Simulation summary

## high-pressure clinoenstatite (MgSiO3) (space group C2/c, #15), Pb_{Si} defect, 1 in 8
PBEsol results
calculated gap between the highest occupied and lowest unoccupied levels: 2.266 eV

## Ta4CoP (space group I422, #97), neutral V_{P} defect, 24-atom cell
PBEsol results
N(E) within ~0.4 eV of E_F: 0.878 states/eV per atom